{"formula": "cubic InB₃As₄", "sg": "P4̄3m, cubic", "xc": "RPBE+D3", "remark": "doubtful", "shear modulus (VRH average) [GPa]": 59.46, "E_Hill [GPa]": 146.8, "elastic stiffness constant C11 [GPa]": 156.2, "elastic stiffness constant C12 [GPa]": 60.26, "elastic stiffness constant C44 [GPa]": 68.64, "Poisson's ratio (Voigt–Reuss–Hill average)": 0.235}
{"formula": "tetragonal NaGaTe₂", "sg": "I4/mcm, tetragonal", "xc": "MACE-MPA-0 (machine-learned potential)", "E_form [eV atom⁻¹]": -0.62}
{"formula": "spinel CdAl2S4", "sg": "Fd-3m", "xc": "DFT (PBEsol)", "E_form [eV atom⁻¹]": -1.00}
{"formula": "ordered W₀.₅Mo₀.₅Se₂", "case": "2D form", "xc": "rev-vdW-DF2", "remark": "without LO-TO splitting", "highest optical phonon frequency at Γ [cm^-1]": 333}
{"formula": "cubic Ag₂LiScF₆", "sg": "Fm3̄m, cubic", "case": "pressurized to 6 GPa", "xc": "HSE03", "computed band gap [eV]": 4.00}
{"formula": "marshite (CuI)", "case": "under biaxial strain of -2% in the (111) plane", "xc": "DFT (PBE)", "a [angstrom]": 6.061, "mass per unit volume [g/cm3]": 5.687, "average nearest-neighbor distance ⟨d_NN⟩ [angstrom]": 2.624, "shortest I–neighbor distance in the first coordination shell [angstrom]": 2.624, "longest I–X distance (X = first-shell neighbor) [angstrom]": 2.629, "out-of-plane strain ε_⊥ for the (111) orientation [%]": 1.569, "measured": "unstrained CuI (F-43m): density = 5.7 g/cm³; unstrained CuI (sphalerite, F-43m): a = 6.052 Å (300 K)"}
{"formula": "tetragonal BaPd₂PSb", "sg": "P4mm, tetragonal", "case": "under biaxial strain of +2% in the (001) plane", "xc": "DFT (PBEsol)", "DOS near E_F (about ±0.2 eV) [states/eV per atom]": 0.276}
{"formula": "delta-Pd₂Al₃", "case": "under biaxial strain of -1.5% in the (112̄0) plane", "xc": "DFT (PBEsol)", "a [angstrom]": 4.166, "lattice constant c [angstrom]": 5.086, "mass per unit volume [g/cm3]": 6.297, "average nearest-neighbor distance ⟨d_NN⟩ [angstrom]": 2.496, "shortest Pd–neighbor distance in the first coordination shell [angstrom]": 2.491, "longest Pd–X distance (X = first-shell neighbor) [angstrom]": 2.906, "measured": "unstrained Pd2Al3 (P-3m1): density = 6.132 g/cm³ (X-ray); unstrained Pd2Al3 (hexagonal, P-3m1): a = 4.216, c = 5.166 Å (X-ray diffraction)"}